Simulation summary

Within DFT (r2SCAN), a Ga atom (bonded to 4 O; 3.30 Å from the defect) at interstitial H (charge -1; as H on metal; nearest metals Ga at 1.7 Å, Ga at 1.8 Å, Ga at 2.6 Å, Zn at 2.7 Å and In at 3.1 Å) in amorphous indium gallium zinc oxide with an atomic ratio of In:Ga:Zn = 1:4:1 (remark: not checked against measurements; a learned potential made the glass; usually not the lowest form at this charge; without the cell's charged background, about 0.2 eV higher per unit of positive charge; with the core hole its sign may differ) is found to have a Ga 1s BE shift (initial state only) vs. mean Ga BE of the defect-free film of 0.01 eV and a defect-induced initial-state shift in the Ga 1s binding energy of the same atom of 0.02 eV.